Calculated properties

1. Ta in Im-3m, randomly placed interstitial N atoms, 6.0 per 100 lattice sites, atoms at rest, averaged over directions: PBEsol + Kubo-Greenwood (remark: not checked against measurements) residual resistivity 27.7 μΩ cm, residual resistivity per defect concentration 4.6 μΩ cm per % of sites
2. clean W(110), tricarbonyl(cycloheptatriene)molybdenum adsorbed on a full inhibitor layer of acetylacetone (enol) (bound by Hacac → C5H7O2* + ½ H2; 2.7 per nm²), surface cell area 1.48 nm²: transition-state theory on r2SCAN+rVV10 (remark: not checked against measurements; with estimated vibrations) Arrhenius activation energy of molecular desorption (250 °C) 0.55 eV, log10 of the prefactor of molecular desorption in s⁻¹ (250 °C) 17.9, log10 of the rate constant of molecular desorption in s⁻¹ (150 °C) 11.4, log10 of the rate constant of molecular desorption in s⁻¹ (250 °C) 12.7